Calculated properties

Within r2SCAN meta-GGA, rhombohedral RhRbS2 (No. 160) is found to have a formation energy of -0.9 eV per atom.
triclinic iodine trichloride (No. 2) was studied in r2SCAN meta-GGA (remark: doubtful: it includes the strain energy of another functional's geometry), where its formation energy equals -0.3 eV per atom. Experimentally, it has a formation enthalpy of -21.8 kcal/mol, or -0.236 eV/atom (298 K).
Within HSE06+D3(BJ), monoclinic Pt2SnSe6 (No. 12) (remark: doubtful: it includes the strain energy of another functional's geometry) is found to have a formation energy of -0.5 eV per atom.
hexagonal TiMgTe2 (No. 194) was studied in mBEEF, where its formation energy equals -0.7 eV per atom.
rhombohedral Cu6Ni (No. 166) was studied in r2SCAN meta-GGA, where its formation energy equals 0.0 eV per atom.
Within DFT (PBEsol), Cd2HgZnSe4 (Pm) is found to have a formation energy of -0.5 eV per atom.
rhombohedral ordered Hg0.4Cd0.6Te (No. 160) was studied in WC, where its formation energy equals -0.2 eV per atom.
Within PET-OMat-S (machine-learned potential), filled beta-cristobalite-type TaCsN2 is found to have a formation energy of -1.0 eV per atom.
Within DFT-LDA, monoclinic Sn6AgNi2 (No. 12) (remark: doubtful: it includes the strain energy of another functional's geometry) is found to have a formation energy of 0.0 eV per atom.
monoclinic HgCrTe4 (No. 10) was studied in HSE06 hybrid DFT (remark: doubtful: it includes the strain energy of another functional's geometry), where its formation energy equals -0.2 eV per atom.
Within DFT (PBEsol), monoclinic ordered Zr0.5Ti0.5WC2 (No. 12) is found to have a formation energy of -0.5 eV per atom.
hexagonal AgCa2LiP2 (No. 187) was studied in DFT (PBEsol), where its formation energy equals -0.9 eV per atom.